Calculated properties

## Si-doped wurtzite GaN with Si on 12.5% of cation sites and charge-compensating vacancies on 4.17% of cation sites, cell and ions relaxed to zero stress, single Ga40Si6N48 SQS cell
HSE06 hybrid DFT results
remark: not checked against measurements
static relative permittivity ε_r normal to c at constant strain: 9.29
clamped static relative permittivity along the c axis: 10.29

## isolated neutral Co–Os diatomic system, lowest-energy spin-unrestricted solution found
scalar-relativistic r²SCAN results
mean-square total spin ⟨S²⟩ at a distance of 1.4 Å: 0.76
mean-square total spin ⟨S²⟩ at a distance of 1.5 Å: 8.79
mean-square total spin ⟨S²⟩ at a distance of 1.6 Å: 8.79
mean-square total spin ⟨S²⟩ at a distance of 1.8 Å: 8.81
mean-square total spin ⟨S²⟩ at a distance of 2 Å: 8.82

## TaSi2 in P6_222, No. 180, cobalt impurity atoms dissolved, rich limits from the elemental reference phases or the onset of spontaneous vacancy formation, neglecting secondary compound phases
RPBE on r²SCAN geometries results
remark: not checked against measurements
activation energy for interstitial diffusion at equilibrium under Ta-rich conditions, referenced to the most stable site: 3.50 eV
activation energy for interstitial diffusion at equilibrium under Si-rich conditions, referenced to the most stable site: 3.11 eV

## bulk solid phase of ZrF4 in C2/c, etch reaction ZrF4(s) + 2 HBr(g) → ZrF2Br2(g) + 2 HF(g)
RPBE//r²SCAN+rVV10 results
remark: only r2SCAN+rVV10 has a lab check's verdict
overall ΔE per removed atom: 0.84 eV

## Sc-doped wurtzite GaN with Sc on 41.7% of cation sites, filling adjacent (0001) planes one after another, unstrained single-domain Ga28Sc20N48 supercell
r2SCAN meta-GGA results
remark: not checked against measurements
e33: 1.03 C/m²
e31: -0.35 C/m²
e15: -0.31 C/m²
effective piezoelectric stress coefficient e31,f of a clamped film: -0.80 C/m²

## As dangling bond (back-bonds to one As, one Ga and one In) near Al2O3 on In0.5Ga0.5As(001) with an As-terminated surface, 1.3 Å into the In0.5Ga0.5As from interface 1, the upper As-terminated (001) face of In0.5Ga0.5As against Al2O3, total charge 0, reaction: As• + H2O → As-OH + H
r²SCAN+rVV10 results
remark: one path at one site in one model; the released atom ends up bonded, not free; an end point may not be fully relaxed; the path dips below its start; not checked against measurements
ΔE_rxn: 1.42 eV

## a-InGaZnO4 slab with a surface OH concentration of 6.9 per nm², reaction O-GaCl2* + H2O → O-GaCl(OH)* + HCl (co-reactant's ligand exchange; following O-H* + GaCl3 → O-GaCl2* + HCl; the grafted Ga is bonded to one O and one OH of the surface), calculated in a cell of 1.16 square nanometers
transition-state theory on rev-vdW-DF2//r²SCAN+rVV10 results
remark: r2SCAN+rVV10 missed its lab check on barriers; one patch of a glass that a learned potential made; the barrier may be largely the molecule's release from another site; the products lie above the transition state
log10 reaction rate (s⁻¹ per free site, from the gas, 1 Torr, 100 °C): -0.7
log10 reaction rate (s⁻¹ per free site, from the gas, 1 Torr, 200 °C): -0.1
log10 reaction rate (s⁻¹ per free site, from the gas, 1 Torr, 300 °C): 0.4
log10 reaction rate (s⁻¹ per free site, from the gas, 1 Torr, 400 °C): 0.7
common logarithm of the rate coefficient in s⁻¹ for reaction from the adsorbed state at T = 100 °C: 0.5
common logarithm of the rate coefficient in s⁻¹ for reaction from the adsorbed state at T = 200 °C: 3.2

## ZrCo2Si2 in I4/mmm, No. 139, single-crystalline, specularity parameter p = 0, average over crystal orientations
r²SCAN + SOC + a Boltzmann size-effect model results
remark: not checked against measurements; its bulk resistivity comes from a calculation that missed its lab check
ρ_film (5 nm, 295 K): 28.3 μΩ-cm
ρ_film (10 nm, 295 K): 21.4 μΩ-cm
ρ_film (20 nm, 295 K): 17.6 μΩ-cm
ρ_film (50 nm, 295 K): 15.4 μΩ-cm